First-principles data

- gaseous SiMe2(SiMe3)⁺, singlet, cation of: dimethyl(trimethylsilyl)silicon: ωB97X-D3(BJ) q$_{Hirshfeld}$(central Si) 0.56 e, charge per CH3 ligand (Hirshfeld) 0.06 e, Hirshfeld charge on the trimethylsilyl ligand 0.32 e
- gaseous SiMe2(SiH3)⁻, singlet, anion of: dimethyl(silyl)silicon: ωB97X-D3(BJ) q$_{Hirshfeld}$(central Si) -0.21 e, charge per CH3 ligand (Hirshfeld) -0.24 e, Hirshfeld partial charge on the silyl ligand -0.31 e
- gaseous SiH2(OSiMe3), name: dihydrido(trimethylsiloxo)silicon: ωB97X-D3(BJ) q$_{Hirshfeld}$(central Si) 0.29 e, Hirshfeld charge per terminal H on the central Si atom -0.07 e, Hirshfeld charge on the trimethylsiloxo ligand -0.13 e, Hirshfeld spin population on the central Si atom 0.77, Hirshfeld spin density on each terminal H of the central Si atom 0.06, Hirshfeld spin population on the trimethylsiloxo ligand 0.11
- gaseous SiH(SiH3)2, name: hydridobis(silyl)silicon: ωB97X-D3(BJ) q$_{Hirshfeld}$(central Si) 0.07 e, Hirshfeld partial charge on the terminal hydrogen bound to the central silicon -0.06 e, Hirshfeld charge on each silyl ligand 0.00 e, Hirshfeld spin population on the central Si atom 0.75, Hirshfeld spin population of the monatomic H ligand on the central Si 0.03, Hirshfeld spin population on each silyl ligand 0.11
- gaseous SiH2(NSi2H6), name: (disilylamido)dihydridosilicon: ωB97X-D3(BJ) q$_{Hirshfeld}$(central Si) 0.27 e, Hirshfeld charge per terminal H on the central Si atom -0.07 e, Hirshfeld charge on the disilylamido ligand -0.14 e, Hirshfeld spin population on the central Si atom 0.74, Hirshfeld spin density on each terminal H of the central Si atom 0.06, Hirshfeld spin population on the disilylamido ligand 0.14
- gaseous Si(CH2SiMe3)Cl3⁺, doublet, cation of: trichloro(trimethylsilylmethyl)silane: ωB97X-D3(BJ) q$_{Hirshfeld}$(central Si) 0.38 e, Hirshfeld charge on the trimethylsilylmethyl ligand 0.76 e, minimum Hirshfeld atomic charge q(Cl) -0.05 e, maximum Hirshfeld atomic charge q$_{max}$(Cl) -0.04 e, Hirshfeld spin population on the central Si atom 0.01, Hirshfeld spin population on the trimethylsilylmethyl ligand 0.97
- gaseous SiF3(OSiMe3), name: trifluoro(trimethylsiloxy)silane: ωB97X-D3(BJ) q$_{Hirshfeld}$(central Si) 0.64 e, net charge on each F atom from Hirshfeld population analysis -0.19 e, Hirshfeld charge on the trimethylsiloxo ligand -0.08 e
- gaseous SiF3(OSiMe3)⁻, doublet, anion of: trifluoro(trimethylsiloxy)silane: ωB97X-D3(BJ) (remark: the ion is at best metastable) q$_{Hirshfeld}$(central Si) 0.24 e, minimum Hirshfeld atomic charge q(F) -0.31 e, maximum Hirshfeld atomic charge q$_{max}$(F) -0.27 e, Hirshfeld charge on the trimethylsiloxo ligand -0.38 e, Hirshfeld spin population on the central Si atom 0.70, lowest Hirshfeld spin population on a single F atom 0.03
- gaseous Si(SiH3)Cl3, name: trichloro(silyl)silane: ωB97X-D3(BJ) q$_{Hirshfeld}$(central Si) 0.26 e, Hirshfeld partial charge on the silyl ligand 0.04 e, net charge on each Cl atom from Hirshfeld population analysis -0.10 e
- gaseous SiH3SiH⁻, doublet, anion of: silylsilylene: ωB97X-D3(BJ) q$_{Hirshfeld}$(central Si) -0.47 e, Hirshfeld partial charge on the terminal hydrogen bound to the central silicon -0.15 e, Hirshfeld partial charge on the silyl ligand -0.38 e, Hirshfeld spin population on the central Si atom 0.80, Hirshfeld spin population of the monatomic H ligand on the central Si 0.03, integrated Hirshfeld spin density on the silyl group 0.17
- gaseous Si2H6⁻, doublet, anion of: disilane: ωB97X-D3(BJ) (remark: the ion is at best metastable) q$_{Hirshfeld}$(central Si) -0.09 e, lowest partial atomic charge (Hirshfeld) on a lone hydrogen attached to the central silicon -0.16 e, maximum Hirshfeld charge q of an individual terminal H on the central Si atom -0.13 e, Hirshfeld partial charge on the silyl ligand -0.50 e, Hirshfeld spin population on the central Si atom 0.38, minimum Hirshfeld N$_{α}$ − N$_{β}$ for one terminal H on the central Si 0.01
- gaseous Si(NHSiMe3)⁻, triplet, anion of: (trimethylsilylamido)silicon: ωB97X-D3(BJ) (remark: a ground state's spin is unsure) q$_{Hirshfeld}$(central Si) -0.56 e, Hirshfeld charge on the trimethylsilylamido ligand -0.44 e, Hirshfeld spin population on the central Si atom 1.7, Hirshfeld spin population on the trimethylsilylamido ligand 0.30